[r²SCAN+rVV10] La6Sb3AsP2 in #12: C11 = 147 GPa, C12 = 24.6 GPa, C13 = 26.4 GPa, C22 = 112 GPa, C23 = 58.5 GPa, C33 = 112 GPa
[r²SCAN+U] Fe(SeO3)F in P21/c: C11 = 85.3 GPa, C12 = 38.7 GPa, C13 = 49.5 GPa, C22 = 96.2 GPa, C23 = 63.6 GPa, C33 = 209 GPa
[r²SCAN+U+rVV10] MgV6O5F19 in #1: C44 = 26.9 GPa, C55 = 26.3 GPa, C66 = 42.1 GPa, C14 = 1.5 GPa, C15 = 0.0 GPa, C16 = -4.9 GPa
[DFT-r2SCAN] Na2Mg5(PO4)4 in P-1: C44 = 57.4 GPa, C55 = 64.9 GPa, C66 = 46.8 GPa, C14 = 14.6 GPa, C15 = -17.5 GPa, C16 = -3.0 GPa
[r²SCAN+rVV10] C14H10N4 in #2: C45 = 1.7 GPa, C46 = 0.4 GPa, C56 = -2.8 GPa
[DFT-r2SCAN] CaYCuTeS2 in Cmcm: C44 = -0.2 GPa, C55 = 27.0 GPa, C66 = 25.7 GPa
[DFT-r2SCAN] Mn-Ru compound MnRu2 in #12: C11 = 387 GPa, C12 = 117 GPa, C13 = 130 GPa, C22 = 395 GPa, C23 = 124 GPa, C33 = 354 GPa
[r²SCAN+U] dolomite-type CaCo(CO3)2: C11 = 204 GPa, C12 = 89.5 GPa, C13 = 71.4 GPa, C33 = 116 GPa, C44 = 41.8 GPa, C14 = 20.2 GPa
[r²SCAN+rVV10] Sc2Se3 (scandium sesquiselenide) in #11: C44 = 27.8 GPa, C55 = 27.1 GPa, C66 = 25.9 GPa, C15 = 0.8 GPa, C25 = 4.1 GPa, C35 = 15.3 GPa
[r²SCAN+U] V3BO6 in Pnma: C11 = 303 GPa, C12 = 136 GPa, C13 = 134 GPa, C22 = 340 GPa, C23 = 143 GPa, C33 = 323 GPa
[r²SCAN+rVV10] Ba3Sr3Bi2N2 in P63/mmc: C11 = 80.7 GPa, C12 = 17.0 GPa, C13 = 17.0 GPa, C33 = 90.3 GPa, C44 = 29.8 GPa
[DFT-r2SCAN] zinc tantalum oxide ZnTaO3 in #2: C44 = 30.7 GPa, C55 = 24.1 GPa, C66 = 75.7 GPa, C14 = -1.4 GPa, C15 = -0.5 GPa, C16 = -21.9 GPa